Compound & Space group & System & Functional & Remark & Result \\
\hline
the aqueous cleavage of the Si-Cl bond of Si(SiH3)3-Cl (a cluster model of silicon after a halogen's etch) by HF & - & 6 further explicit waters, etchant at 1 mol/L, associative path & r2SCAN-D4/SMD//B3LYP-D4 & this method missed its lab check; no saddle was found, so a constrained structure stands in for it & Gibbs energy of the first transition state relative to the separated reactants (Si-F forms, 25 °C) 29.5 kJ/mol; Gibbs energy of the second transition state relative to the separated reactants (Si-Cl breaks, 25 °C) 8.3 kJ/mol \\
aluminum arsenide (AlAs) & F$\bar{4}$3m & stretched equally in all directions within (110), thickness unconstrained & DFT-r2SCAN & - & strain energy (at 12% biaxial strain) 276.6 meV/atom; strain energy (at 14% biaxial strain) 360.0 meV/atom; strain energy (at 16% biaxial strain) 448.1 meV/atom; strain energy (at 18% biaxial strain) 539.0 meV/atom; strain energy (at 20% biaxial strain) 630.7 meV/atom; strain energy (at 22% biaxial strain) 721.2 meV/atom \\
Re_i (intralayer) in free-standing monolayer 2H-MoS$_2$ & - & - & r2SCAN+rVV10 & the same atoms are lower as another defect; not checked against measurements & formation energy when neutral (from hcp Re) 5.25 eV \\
a shorted capacitor of polar (Pca21) ZrO2 (111) between Ru(0001) electrodes & - & 6 cation planes thick, hcp Ru strained to fit the film, abrupt single-domain model, polarization counted from cubic fluorite, with 1/2 O added for each outermost cation at its top interface, polarized away from the top interface & LDA on r2SCAN+rVV10 geometries & not checked against measurements & shift of the top interface's electron barrier from the stoichiometric interface's 0.42 eV \\